| Crystal | Space group | Method | Result |
|---|---|---|---|
| FeMgPdRh | F4̄3m | r2SCAN | average partial charge on magnesium by Bader partitioning 1.59 e; average partial charge on iron by Bader partitioning 0.60 e; average partial charge on rhodium by Bader partitioning -1.13 e; average partial charge on palladium by Bader partitioning -1.06 e |
| CoGa₄PdSc₂ | Amm2 | r2SCAN | average partial charge on scandium by Bader partitioning 1.57 e; average partial charge on cobalt by Bader partitioning -0.76 e; average partial charge on palladium by Bader partitioning -1.26 e; average partial charge on gallium by Bader partitioning -0.28 e |
| BiKO₂ | C2/c | r2SCAN | average partial charge on potassium by Bader partitioning 0.84 e; average partial charge on bismuth by Bader partitioning 1.71 e; average partial charge on oxygen by Bader partitioning -1.27 e |
| MnNpRbS₄ | P2₁/m | r2SCAN+rVV10 | average partial charge on rubidium by Bader partitioning 0.83 e; average partial charge on manganese by Bader partitioning 1.17 e; average partial charge on neptunium by Bader partitioning 1.97 e; average partial charge on sulfur by Bader partitioning -0.99 e |